Calculated properties

Calculations on La3PtAg2 (space group Cmmm) with r²SCAN yield a minimum lanthanum–platinum bond distance d_min of 3.01 Å and a minimum lanthanum–silver bond distance d_min of 3.21 Å.
With HSE06, we obtain for CsAgF5 (space group Immm) a maximum magnitude of the atomic-sphere moment μ(Ag) of 0.29 μB.